T′-lanthanum cuprate in I4/mmm, (100) biaxial strain, ε = -2.25%; hybrid DFT (HSE06); wavenumber of the lowest-lying optical phonon at the Brillouin zone centre (negative if imaginary) 127.4 cm^-1
Mg₃Rh₂PdIn₃ in P6̄2m; DFT-PBEsol; wavenumber of the lowest-lying optical phonon at the Brillouin zone centre (negative if imaginary) 80.84 cm^-1; ab-plane electron-phonon resistivity at 300 K 13.63 micro-ohm cm; c-axis electron-phonon resistivity at 300 K 26.61 micro-ohm cm; electron-phonon coupling parameter 0.320; average distance an electron travels between collisions at 300 K 9.472 nm
MgZn3S2Te2 in C2; HISS; cell volume per atom 25 Å³/atom
YCuP in P6̄2m, lattice fixed to that of YRuP; optB88-vdW; calculated energy band gap 0.0 eV
KLi₂VSe₄ in I4̄2m; DFT (r2SCAN); m_h* (harmonic average over directions) 0.948 m_0; largest normal-mode wavenumber at the simulation cell's Brillouin-zone center 369.8 cm^-1
ScZn₃ in Pm3̄m; r2SCAN+SOC; density of electronic states g(E) within roughly 0.2 eV on either side of the Fermi level 0.758 states/eV per atom; mean magnitude of the group velocity on the Fermi surface 5.185 10⁵ m/s
BaPdAu₂ in R3̄m; DFT-PBEsol; ρ × λ (directional average) 14.37 10⁻¹⁶ Ω m²; basal-plane resistivity scaling figure of merit (ρ_0λ) 10.95 10⁻¹⁶ Ω m²; ρ × λ parallel to the c axis 38.37 10⁻¹⁶ Ω m²; ν_H 0.333; speed of sound (longitudinal, polycrystalline) 2.938 km/s; shear sound speed (polycrystalline) 1.471 km/s
Ge2SnS2Se in P3m1; HSEsol (remark: doubtful); m_h* (harmonic average over directions) 0.207 m_0
SrBiAs in Cmcm; MS-B86bl; density of electronic states g(E) within roughly 0.2 eV on either side of the Fermi level 0.354 states/eV per atom
Cs₂ZnSiTe₄ in I4̄2m; DFT (r2SCAN); heat of formation -0.8 eV atom⁻¹
NaCuC2 in P4/mmm, +2% biaxial strain in the (110) plane; DFT (r2SCAN); calculated energy band gap 1.1 eV
Pd₂Co₃In₃ in P6̄2m; AM05; net spin moment 0.5 μB/atom